formula, space group, case, functional, remark, "defect's donor level by DD-RSH-CAM, below the conduction-band bottom [eV]", "distance of the anion vacancy's deepest level from a band edge, by DD-RSH-CAM [eV]"
ZnGa2SnN4, Pmn21, N vacancy, a hydrogen-like model (on r2SCAN+rVV10's band mass), a hydrogen-like estimate, 0.02, 0.02